Task: estimate the harmonic transition-state theory on RPBE//rev-vdW-DF2 result for the reaction Ir(CH2CHCH2)3* → Ir(CH2CHCH2)2* + CH2CHCH2* on Ir(211) precovered with 7.7 NH per nm² (1.82 nm² cell) (remark: may be too fast, as any rise to the separated fragments isn't counted).
Answer: log10 of the reaction probability per collision from the gas (300 °C, if the layer doesn't block it) -29.2

Q: What does rev-vdW-DF2 give for the band of the bend of NH bonded to two Mo and N (the higher in wavenumber of 2 such; one mode per cell) at the reacting site after the step N2H4 → NHNH2* + H* (N2H4 dissociates at a bond to H) on clean Mo(110) surface (A$_{cell}$ = 1.1 nm²) (remark: such values missed their lab check in r2SCAN+rVV10; the product may have lower forms)?
A: The harmonic wavenumber is 1294 cm-1.

Q: What does r2SCAN ΔSCF on r2SCAN+rVV10 geometries give for a surface Sn atom (bonded to 5 O, and to F of the adsorbate; 1.5 Å below the adsorbate-free surface's top heavy atom) beside reacted MoF6 (split into F5Mo (on O and Sn) and F (on Sn)) on bare rutile SnO2(110) (coverage 0.78 per nm²) (remark: its lab check passed, but had no case like this; other products may be lower)?
A: The initial-state part of the Sn 3d5/2 shift (relative to the substrate's own line) is 0.51 eV.

Task: estimate the HISS + one-dimensional multiphonon theory with HSE06 coupling result for the W$_{Hf}$–Si$_{Hf}$ pair in baddeleyite-type hafnium oxide (total magnetic moment 1 μB for q = +1 and 2 μB for q = 0, metastable configuration at q = +1) (remark: other routes probably dominate; such values missed their lab check badly, and real capture can be far faster).
Answer: direct multiphonon capture cross-section at 300 K (electron capture at charge +1) 2.1e-24 cm²